First-principles data

crystal  space group  system  method  remark  result
Au₂Ag₃Cu₂  Cmmm  (100) facet, 10.2 Å thick film  HSE  -  DOS within ~0.2 eV of E_F 0.236 states/eV per atom
SbSe₂  P3̄m1  -  r2SCAN+rVV10  -  DOS within ~0.2 eV of E_F 0.538 states/eV per atom; mean Fermi velocity ⟨v_F⟩ 4.744 10⁵ m/s
BaCa₄Zn  P4/mmm  -  MGGAC  -  DOS within ~0.2 eV of E_F 1.070 states/eV per atom
GaAl₃PSb₃  R3m  (112̄0) facet, 8.5 Å thick film  DFT-LDA  -  ionization potential (IP) 5.1 eV
Na₂WO₄ (sodium tungstate)  R3̄  -  evGW@r2SCAN  doubtful: the k-mesh, or the interpolation on it, may be too coarse  calculated band gap E_g 7.7 eV
WPt2Cu  P4/mmm  neutral W-on-Cu antisite, 32-atom cell  r²SCAN  -  average outward breathing displacement of the defect's nearest neighbours -0.009 Å; max. displacement of host atoms 0.038 Å
Cd₅ZnS₃Te₃  Cm  Cdᵢ× defect, 36-site supercell  SCAN+rVV10  -  calculated energy gap between occupied and unoccupied states 0.000 eV
In₅GaP₅As  Pmm2  V_P× defect (site 1 of 5), 24-atom simulation cell, with respect to the elemental phases  HSE  doubtful: it includes the strain energy of another functional's geometry  E_f 2.8 eV
YGaSe₂  R3̄m  Se_Ga× defect, 28-site supercell  HSE  -  calculated max. energy gap near E_F 0.646 eV; calculated energy gap between occupied and unoccupied states 0.163 eV; total magnetic moment per cell 3 μB; largest on-site spin moment 1.327 μB
YCuSe₂  P2₁/c  Hf_Y defect, 1-in-8 replacement  r2SCAN+SOC  doubtful: it includes the strain energy of another functional's geometry  energy of substitution 3.0 eV
ZnTa₂O₆ (zinc tantalate)  P4₂/mnm  (001) facet, 18.3 Å thick film  OFR2  -  electron affinity (EA) 4.5 eV
Sc3RuRh2Ga3  P-62m  neutral Sc vacancy, 27-atom cell, from the pure elements  PET-OMat-S (machine-learned potential)  -  E_f 3.1 eV